First-principles data

We ran LAK on AlGa2Sc4BN8 (space group No. 1) (remark: doubtful: it includes the strain energy of another functional's geometry) and found that its energy of mixing from Sc2GaAlN4 and Sc2GaBN4 in the Cm structure is 67.00 meV/atom.